With DFT-LDA, we obtain for the point defect Se_Te in TeI4 (tellurium tetraiodide) [P-1, #2] (1 out of 6) (remark: doubtful: it includes the strain energy of another functional's geometry) a substitution energy of 0.68 eV.

Calculations on the point defect Al_B in BaAg2BSe4 [I-42m, #121] (1 out of 4) with rev-vdW-DF2 (remark: doubtful: it includes the strain energy of another functional's geometry) yield a substitution energy of -1.90 eV.

Calculations on the point defect Fe_Ca in CaNbO3 [R3c, #161] (1 out of 6) with r2SCAN+rVV10 yield a substitution energy of 4.97 eV.

Calculations on the point defect S_As (next to 3 Ga and 1 In) in InGaAs2 [Pmm2, #25] (1 out of 12) with DFT (r2SCAN) (remark: doubtful) yield a substitution energy of 0.31 eV.

With SCAN, we obtain for the point defect Cl_Te in PdTe2 (palladium ditelluride) [Pa-3, #205] (1 out of 16) (remark: doubtful: it includes the strain energy of another functional's geometry) a substitution energy of 0.05 eV.

With WC, we obtain for the point defect Pb_Cu in CaCu2O3 [Pmmn, #59] (1 out of 16) (remark: doubtful: it includes the strain energy of another functional's geometry) a substitution energy of 0.11 eV.

With hybrid DFT (HSE06), we obtain for the point defect Ru_Fe in WFeCo2 [P4/mmm, #123] (1 out of 8) (remark: doubtful: it includes the strain energy of another functional's geometry) a substitution energy of -1.39 eV.

With OFR2, we obtain for the point defect Au_Sc (site 1 of 2) in Sc2S3 (scandium(III) sulfide) [Fddd, #70] (1 out of 16) (remark: doubtful: it includes the strain energy of another functional's geometry) a substitution energy of 6.28 eV.